DFT results

intermetallic Ta2Ru3Co3 [#115] by PBEsol => density of states within about 0.4 eV of the Fermi level 1.103 states/eV per atom
YNi4Sb2 (yttrium nickel antimonide) [#136], (100) face, 11.1 Å slab by HSE06 (remark: doubtful: the cells may differ in a second way, such as a distortion that only some of them made, so their differences needn't come from the stated change) => work function 4.2 eV
YO2 (yttrium oxide) [#12], (010) face, 5.6 Å slab by HISS (remark: doubtful: it includes the strain energy of another functional's geometry) => surface energy 1.6 J/m2
intermetallic MnFe2Pt8(100) [#12], 13.3 Å slab by r2SCAN => surface energy 2.1 J/m2
intermetallic SrRhGa(101) [#129], 11.2 Å slab by PBEsol => work function 3.8 eV
Sc2TeS [#194], point defect O_i[0], 32-atom cell, μi = μi(pure element) by PBEsol => formation energy -2.6 eV
MoNi2Si3 [Pmc21], Fe substituting for Mo, 1 in 4 by LDA (remark: doubtful: it includes the strain energy of another functional's geometry) => substitution energy 0.6 eV
intermetallic Ti3Sn [#221], point defect Nb_Sn, substituted fraction x = 1/8 by r2SCAN-L => density of states within about 0.4 eV of the Fermi level 1.355 states/eV per atom
intermetallic Sc4Zr5(110) [#139], 13.5 Å slab by PBEsol => density of states within about 0.2 eV of the Fermi level 1.598 states/eV per atom
Ga2Al5As7 [Cm], neutral Al vacancy (site 2 of 5), 42-atom cell, from the pure elements by PBEsol => formation energy 4.0 eV
intermetallic PtPd8Sn2, thin (001)-oriented layer, film thickness ~12 Å, plane indexed on the ordered lattice, Ni replacing the outermost Pd atoms by AM05 => density of states within about 0.2 eV of the Fermi level 1.055 states/eV per atom, spin polarisation near the Fermi level -43.05 %, largest spin moment on one atom 0.748 μB
intermetallic SrCa4Au2, thin (001)-oriented layer, film thickness ~8 Å, plane indexed on the ordered lattice, Mg replacing the outermost Ca atoms by PBEsol => work function 2.9 eV
Ti5Al2N3 (titanium aluminum nitride) [#166] by r2SCAN => density of states within about 0.4 eV of the Fermi level 0.440 states/eV per atom
intermetallic Ba4IrCuZn2 [#187] by r2SCAN => density of states within about 0.4 eV of the Fermi level 0.758 states/eV per atom
SnI2O6F2 [#4], point defect V_I[0] (site 2 of 2), 44 atoms/cell by SOGGA => net spin moment of the cell 1.001 μB, largest spin moment on one atom 0.353 μB
AuAgF5 [C2/c], Zn substituting for Ag, 1 in 4 by rev-vdW-DF2 => net spin moment of the cell 1 μB, largest spin moment on one atom 0.370 μB
Sn3TeSe3(100) [#11], 8.8 Å slab by SOGGA (remark: doubtful: it includes the strain energy of another functional's geometry) => surface energy 0.2 J/m2
intermetallic MgNi5, thin (010)-oriented layer, film thickness ~11 Å by HSE06 (remark: doubtful) => work function 4.0 eV
intermetallic TiTa6Nb2(0001) [#164], 17.0 Å slab by PBEsol => surface energy 2.8 J/m2
gamma-nickel orthosilicate, point defect Se_O, substituted fraction x = 1/16 by r2SCAN+rVV10 => net spin moment of the cell 16 μB, largest spin moment on one atom 1.701 μB
NbSn2S6 (niobium tin sulfide) [#162], nanosheet, 3-layer slab by LDA (remark: doubtful: the cells may differ in a second way, such as a distortion that only some of them made, so their differences needn't come from the stated change) => work function 6.2 eV
intermetallic Au3Cd5 [#15], point defect Zn_Cd (6-fold site), substituted fraction x = 1/20 by r2SCAN => substitution energy -0.1 eV
HfPtSe3Te [#8] by MACE-MPA-0 (machine-learned potential) (remark: doubtful: it includes the strain energy of another functional's geometry) => formation energy -0.7 eV/atom
silver tetrachloroaurate, point defect V_Cl[0] (1-fold site) in a sheet, 36 atoms/cell by r2SCAN => net spin moment of the cell 1 μB, largest spin moment on one atom 0.363 μB
Sn3SeTe2 [P-3m1], Sb substituting for Se, 1 in 4 by r2SCAN+rVV10 (remark: doubtful: it includes the strain energy of another functional's geometry) => substitution energy 0.9 eV
In4AsPSb2 [#82] by mBJ => electron effective mass 0.04 m_e
Hf4TaN4 (hafnium tantalum nitride) [#87], (001) face, 4.5 Å slab by r2SCAN => surface energy 1.8 J/m2
Na4RuH6 (sodium ruthenium hydride) [#167], point defect Ir_Ru, substituted fraction x = 1/4 by r2SCAN => lattice constant a 9.088 Å, lattice constant c 11.35 Å, mean distance from the doped site to its 6 nearest neighbours 1.694 Å, change in volume per atom 1.775 %
intermetallic CuZnBi(110) [#216], 6.6 Å slab by r2SCAN => mean distance to the nearest neighbour 2.554 Å, distance between the film's outermost nuclei 5.027 Å, shortest distance between two atoms 2.426 Å
SnGeSe4 [P21/m], sheet, 1 layer by HSE06+D3 => ionization potential 6.3 eV
Rb2NiCl5 (rubidium nickel chloride) [#107], (100) face, 10.5 Å slab by PBEsol+DMFT => calculated band gap 0.4 eV
intermetallic Ba5AgZn4 [#123] by PET-OMat-S (machine-learned potential) (remark: without LO-TO splitting) => highest zone-center phonon 91 cm-1